Calculated properties

In$_2$AsSb (P1), neutral V$_\text{As}$ defect (site 2 of 2), periodic cell with 32 atoms by DFT-PBEsol (remark: doubtful) → total spin moment m$_s$ of the cell 0.312 μB, max. atomic spin moment m$_s$ 0.023 μB
tellurium(VI) oxide (TeO$_3$) (R-3c), (10-10) slab, 4.3-Å-thick slab by DFT-r2SCAN (remark: doubtful: the cells may differ in a second way, such as a distortion that only some of them made, so their differences needn't come from the stated change) → ionization potential 9.32 eV